Simulation summary

We ran HSE06 on wurtzite boron nitride (shear strain of +1.12% between the [1-100] and [11-20] directions) and found that its lowest optical phonon at the zone centre (negative if imaginary) is 487.2 cm⁻¹.